Simulation summary

At the r²SCAN level, a Zn atom (neighbours O at 1.91, 1.96, 2.06 and 2.07 Å; nearest metal Zn at 2.64 Å; 4.39 Å from the defect) at an O vacancy holding one H (charge 0; as H on metal; the missing O was bonded to 2 Ga and 2 Zn; nearest metals Ga at 1.6 Å, Ga at 1.7 Å, Zn at 2.1 Å, Zn at 2.4 Å and Zn at 2.9 Å) in non-crystalline Ga-Zn oxide of metal composition Ga:Zn = 1:1 (remark: not checked against measurements; a learned potential made the glass; the isotropic part lacks core polarization; this form is never the stable one in HSE06) shows a Fermi contact term a_iso for ⁶⁷Zn of 31.0 MHz, a ⁶⁷Zn hyperfine principal value (smallest in magnitude) of 30.1 MHz, a ⁶⁷Zn HFC tensor principal value of intermediate magnitude of 30.3 MHz and a largest-magnitude ⁶⁷Zn A-tensor principal component of 32.7 MHz. At the HSE06 on r2SCAN geometries level, a Zn atom (neighbours O at 1.92, 1.94, 2.01 and 2.07 Å; H at 1.83 Å; nearest metal Zn at 2.90 Å; 1.83 Å from the defect) at interstitial H (charge 0; as H on metal; nearest metals Zn at 1.8 Å, Ga at 2.2 Å, Zn at 2.4 Å, Zn at 2.6 Å and Ga at 2.7 Å) in a-InGaZnO4 cooled at a rate of 3 × 10¹² K/s (remark: a learned potential made the glass; the isotropic part lacks core polarization; this form is never the stable one in HSE06) shows a Fermi contact term a_iso for ⁶⁷Zn of -43.3 MHz, a ⁶⁷Zn hyperfine principal value (smallest in magnitude) of -29.4 MHz, a ⁶⁷Zn HFC tensor principal value of intermediate magnitude of -45.8 MHz and a largest-magnitude ⁶⁷Zn A-tensor principal component of -54.8 MHz. At the HSE06 on r2SCAN geometries level, a Zn atom (neighbours O at 1.88, 1.92 and 2.03 Å; H at 1.72 Å; nearest metal Zn at 2.69 Å; 1.72 Å from the defect) at an O vacancy holding two H (charge +1; as two H on metals; the missing O was bonded to 4 Zn; nearest metals Zn at 1.8 Å, Zn at 2.1 Å, Zn at 2.5 Å, Zn at 2.8 Å and Ga at 3.4 Å) in In-Ga-Zn oxide (amorphous, 1:3:6 metal atomic ratio) (remark: a learned potential made the glass; the structure isn't a minimum in HSE06; the isotropic part lacks core polarization; this form is never the stable one in HSE06) shows a Fermi contact term a_iso for ⁶⁷Zn of -28.4 MHz, a ⁶⁷Zn hyperfine principal value (smallest in magnitude) of -19.0 MHz, a ⁶⁷Zn HFC tensor principal value of intermediate magnitude of -30.1 MHz and a largest-magnitude ⁶⁷Zn A-tensor principal component of -36.0 MHz. According to LAK on r2SCAN geometries, a Zn atom (neighbours O at 1.88, 1.92, 1.99 and 2.20 Å; nearest metal Zn at 2.62 Å; 4.67 Å from the defect) at an O vacancy (charge +1; the missing O was bonded to 5 Zn; nearest metals Zn at 2.2 Å, Zn at 2.2 Å, Zn at 2.3 Å, Zn at 2.4 Å and Zn at 2.7 Å) in non-crystalline Ga-Zn oxide of metal composition Ga:Zn = 1:5 (remark: not checked against measurements; a learned potential made the glass; it may ionize in a larger cell; the isotropic part lacks core polarization; this form is never the stable one in HSE06) has a Fermi contact term a_iso for ⁶⁷Zn of 12.3 MHz, a ⁶⁷Zn hyperfine principal value (smallest in magnitude) of 11.3 MHz, a ⁶⁷Zn HFC tensor principal value of intermediate magnitude of 11.7 MHz and a largest-magnitude ⁶⁷Zn A-tensor principal component of 13.9 MHz. According to HSE06 on r2SCAN geometries, a Zn atom (neighbours O at 1.87, 1.94 and 1.95 Å; nearest metal Ga at 2.74 Å; 2.77 Å from the defect) at interstitial H (charge 0; as a hydroxyl; nearest metals Ga at 2.4 Å, Zn at 2.5 Å, Ga at 2.6 Å, Zn at 2.7 Å and Zn at 2.8 Å) in non-crystalline Ga-Zn oxide of metal composition Ga:Zn = 1:2 (remark: not checked against measurements; a learned potential made the glass; the isotropic part lacks core polarization; this form is never the stable one in HSE06) has a Fermi contact term a_iso for ⁶⁷Zn of 80.3 MHz, a ⁶⁷Zn hyperfine principal value (smallest in magnitude) of 70.7 MHz, a ⁶⁷Zn HFC tensor principal value of intermediate magnitude of 75.4 MHz and a largest-magnitude ⁶⁷Zn A-tensor principal component of 94.7 MHz.